When AlB2P2As (C2, no. 5) is calculated with GGA-PBEsol, the V/N is 15 A^3/atom.